{"compound": "Pd-Au-Ag compound PdAuAg2", "space_group": "Pmm2", "method": "EAM (force field)", "lowest optical phonon frequency at Γ (imaginary shown as negative) [cm⁻¹]": 64.34}